First-principles data

Q: What does r²SCAN give for 2H-carborundum(10-10) surface (H-terminated 16.0 Å slab)?
A: The centre-to-centre vertical distance between the film's highest and lowest atoms other than hydrogen is 14.15 Å and the closest contact distance among atoms other than hydrogen is 1.869 Å.

Task: estimate the GGA-PBE result for a (010)-oriented surface of SnGe (tin germanide) [Imm2] (H-terminated 19.7 Å slab).
Answer: centre-to-centre vertical distance between the film's highest and lowest atoms other than hydrogen 17.55 Å and closest contact distance among atoms other than hydrogen 2.482 Å

Q: What does r²SCAN give for carbon(111) surface [Fd-3m] (H-terminated 16.5 Å slab)?
A: The centre-to-centre vertical distance between the film's highest and lowest atoms other than hydrogen is 14.88 Å and the closest contact distance among atoms other than hydrogen is 1.534 Å.

Q: What does GGA-PBEsol give for zincblende SiGe(110) surface (H-terminated 9.8 Å slab)?
A: The centre-to-centre vertical distance between the film's highest and lowest atoms other than hydrogen is 7.778 Å and the closest contact distance among atoms other than hydrogen is 2.383 Å.